DFT results

With HSE06 hybrid DFT, we obtain for AlGeSe (space group P6<sub>3</sub>mc, #186) a calculated energy band gap of 1.35 eV.

Calculations on colquiriite-type FeCaLiF<sub>6</sub> with HSE06 hybrid DFT yield a calculated energy band gap of 5.42 eV.

Calculations on ZnSr<sub>2</sub>I<sub>6</sub> (space group P-1, #2) with r2SCAN meta-GGA yield a calculated energy band gap of 3.84 eV.

Calculations on Sn<sub>2</sub>NbTi (space group P1, #1) with r2SCAN meta-GGA yield a calculated energy band gap of 0.00 eV.

Calculations on Rb<sub>3</sub>AsSe<sub>4</sub> (space group Pnma, #62) (start: r²SCAN) with GW (G0W0 from r²SCAN) yield a calculated energy band gap of 3.21 eV.

Calculations on corundum-type Ti<sub>2</sub>O<sub>3</sub> with HSE06 hybrid DFT yield a calculated energy band gap of 0.42 eV. Experiment gives it a band gap of 0.1 eV (corundum, approximate, low-temperature insulating phase).

Calculations on Ni5Cm4Hf5Ge4As2F10 (space group R3m) with HSE06 hybrid DFT yield a calculated energy band gap of 0.08 eV.

Calculations on K2TaTcO5F (space group Cmmm) with r2SCAN meta-GGA yield a calculated energy band gap of 1.17 eV.

Calculations on Ga<sub>2</sub>SrGeN<sub>4</sub> (space group P2<sub>1</sub>, #4) with r2SCAN meta-GGA yield a calculated energy band gap of 0.96 eV.

Calculations on V<sub>2</sub>O<sub>3</sub> (space group P-1, #2) with r²SCAN+U yield a calculated energy band gap of 1.19 eV. When V2O3 (phase not stated) is measured, the band gap is 0.6 eV (approximate, insulating phase below about 150 K).

With HSE06 hybrid DFT, we obtain for TaTiAlO<sub>6</sub> (space group P321, #150) a calculated energy band gap of 4.65 eV.

With r²SCAN+U, we obtain for MoAsO4 (space group Cc) a calculated energy band gap of 0.81 eV.

With r2SCAN meta-GGA, we obtain for Co<sub>2</sub>YCaN<sub>2</sub> (space group P-4m2, #115) a calculated energy band gap of 0.00 eV.

Calculations on CrInBr<sub>7</sub> (space group P-1, #2) with r²SCAN+U+rVV10 yield a calculated energy band gap of 1.95 eV.

Calculations on Ru<sub>3</sub>CaSr<sub>5</sub>H<sub>18</sub> (space group I-4m2, #119) with HSE06 hybrid DFT yield a calculated energy band gap of 3.65 eV.

Calculations on NiCuF<sub>7</sub> (space group Imma, #74) with r2SCAN meta-GGA yield a calculated energy band gap of 0.25 eV.

Calculations on VRhS<sub>4</sub> (space group Pnma, #62) with r²SCAN+rVV10 yield a calculated energy band gap of 0.00 eV.

Calculations on FeMnSi<sub>5</sub> (space group Amm2, #38) with r2SCAN meta-GGA yield a calculated energy band gap of 0.00 eV.

With HSE06 hybrid DFT, we obtain for B2O3 (space group Cc) a calculated energy band gap of 10.46 eV. In the lab, B2O3 (amorphous) shows an optical gap of 7.2 eV (UV absorption edge).

With HSE06 hybrid DFT, we obtain for Al<sub>2</sub>InBS<sub>6</sub> (space group P3<sub>1</sub>, #144) a calculated energy band gap of 3.10 eV.

Calculations on HfMg<sub>4</sub>N<sub>4</sub> (space group P1, #1) with r2SCAN meta-GGA yield a calculated energy band gap of 1.53 eV.

With r2SCAN meta-GGA, we obtain for CuSrLiO<sub>2</sub> (space group C2/c, #15) a calculated energy band gap of 2.25 eV.

With r2SCAN meta-GGA, we obtain for Ba2Ni3Ir5 (space group R-3m) a calculated energy band gap of 0.00 eV.

Calculations on Rh2WO6 (space group P42/mnm) with HSE06 hybrid DFT yield a calculated energy band gap of 1.22 eV.